Task: estimate the vdW-DF2 result for rhombohedral zinc silicon nitride (R3m) (P = 10 GPa).
Answer: computed band gap E<sub>g</sub> 1.39 eV

Q: What does r2SCAN50 give for monoclinic Cd<sub>2</sub>ZnO<sub>3</sub> (Cc) (P = 2.5 GPa)?
A: The computed band gap E<sub>g</sub> is 4.40 eV.

Q: What does DFT (r2SCAN) give for Ta2SiGe3 (Cm) (on the lattice of Mo2SiGe3)?
A: The computed band gap E<sub>g</sub> is 0.00 eV.
Measurements on unstrained TaGe1.5Si0.5 (alloy) find a band gap of 0 eV (metallic, no gap).

Task: estimate the DD-r2SCANH result for hexagonal lanthanum oxide (P-3m1) (biaxially strained by +1.6% in the (10-10) plane).
Answer: computed band gap E<sub>g</sub> 5.96 eV
Measurements on unstrained La2O3 (P-3m1) find a band gap of 5.5 eV.

Task: estimate the hybrid DFT (HSE06) result for MgRuO4 (Pnc2) (+1.6% biaxial strain in the (001) plane) (remark: doubtful: it relaxed to a cell whose proportions differ from the given one's by over 8%).
Answer: computed band gap E<sub>g</sub> 0.88 eV

Task: estimate the r2SCAN+rVV10 result for trigonal Ga<sub>3</sub>Al<sub>3</sub>Te<sub>2</sub>SeS<sub>3</sub> (P31m).
Answer: computed band gap E<sub>g</sub> 1.56 eV

Task: estimate the HSE12s result for orthorhombic CaN<sub>6</sub> (Fddd).
Answer: computed band gap E<sub>g</sub> 4.87 eV

Q: What does DFT (PBEsol) give for Fe2Pt2Al (C2/m)?
A: The computed band gap E<sub>g</sub> is 0.00 eV.

Q: What does hybrid DFT (HSE06) give for triclinic SrAs<sub>2</sub>SeS<sub>3</sub> (P1)?
A: The computed band gap E<sub>g</sub> is 2.08 eV.

Q: What does DFT (PBEsol) give for trigonal V<sub>2</sub>SiMoC<sub>4</sub> (P3m1) (biaxially strained by -1.5% in the (0001) plane)?
A: The computed band gap E<sub>g</sub> is 0.00 eV.

Task: estimate the MS-B86bl result for rhombohedral In<sub>2</sub>Al<sub>3</sub>As<sub>3</sub>P<sub>2</sub> (R3m) (P = 4.5 GPa).
Answer: computed band gap E<sub>g</sub> 1.65 eV

Q: What does CAM-B3LYP+SOC give for orthorhombic Al<sub>3</sub>GaSb<sub>2</sub>Bi<sub>2</sub> (Fmm2) (under uniaxial strain of -3% in the [010] direction, other dimensions fixed)?
A: The computed band gap E<sub>g</sub> is 2.55 eV.